{"formula": "CH3CHOH/Ru(0001) (methylcyclopentadienyl precoverage 1.9 nm⁻²)", "case": "1.59 nm² surface supercell", "xc": "r2SCAN+rVV10//rev-vdW-DF2", "remark": "the same calculation in rev-vdW-DF2 missed its lab check on clean surfaces; the clean surface's cell may differ in width", "E_ads − E_ads(clean surface), positive if weaker [eV]": 0.18}